First-principles data

YNi2Cu4 in I4/mmm; SevenNet-l3i5 (machine-learned potential); B0 122 GPa